Calculated properties

At the r2SCAN meta-GGA level, PbSi6 (Cmcm) shows a mass density of 4.56 g/cm³, an E$_{compound}$ − E$_{competing}$ phases of 251 meV per atom, a cohesive energy per atom of 4.15 eV/atom and a density of states at the Fermi level of 0.42 per eV per atom. According to r2SCAN meta-GGA, Al$_2$Hf$_3$N$_5$ (R3m) has a mass density of 9.67 g/cm³, an E$_{compound}$ − E$_{competing}$ phases of 137 meV per atom, a cohesive energy per atom of 6.69 eV/atom and a density of states at the Fermi level of 0.20 per eV per atom. At the r2SCAN meta-GGA level, Sc$_3$Ti$_4$N$_8$ (C2/m) shows a mass density of 4.51 g/cm³, a cohesive energy per atom of 6.51 eV/atom and a density of states at the Fermi level of 0.149 per eV per atom. At the r2SCAN meta-GGA level, Cu$_2$PdGeO$_5$ (P$\bar{1}$) shows a mass density of 6.73 g/cm³, an E$_{compound}$ − E$_{competing}$ phases of 28 meV per atom and a cohesive energy per atom of 4.40 eV/atom.